DFT results

When Al2 Co2 Si1 in P-3m1, no. 164 is calculated with hybrid DFT (HSE06), the K_0 is 180 GPa.

When Al1 Ga1 Po4 Sr1 in I222, no. 23 is calculated with PET-MAD-S 1.6+D3(BJ) (machine-learned potential), the K_0 is 27 GPa.